crystal, case, functional, remark, migration barrier into a neighboring Ru vacancy [eV]
Bi_Ru in a-Ru50Ta50, "mean across local environments, one per site", PBEsol on r²SCAN geometries, not checked against measurements; a learned potential made the glass; only 1 site gave a value; sites were chosen for an easy hop of the host's atom, 0.49